Calculated properties

With HSE06-D3(BJ)//r2SCAN+rVV10, we obtain for the reaction Zr(OiPr)* + F* + iPrOH(g) → Zr(OiPr)2* + HF(g) at the added Zr atom (originally bonded to 6 F) on β-ZrF4(100) slab with one ZrF4 unit added (1.54 nm^2 surface supercell) (remark: not checked against measurements; a state may be metastable) a reaction energy of the ligand's uptake of -0.11 eV.